Simulation summary

[r2SCAN+rVV10] SnFeNiMgSe₄ (P2₁/m): heat of formation = -0.61 eV/atom
[r2SCAN+rVV10] Cu₂CoGeAs₃ (P2/c): heat of formation = 0.07 eV/atom